Calculated properties

Calculations on monoclinic Cu₄Al₃GaTe₈ in C2 with HSE06 (remark: doubtful: it includes the strain energy of another functional's geometry) yield a ΔE_mix vs. I4̄2d CuGaTe₂ and I4̄2d CuAlTe₂ of 0.263 meV atom⁻¹.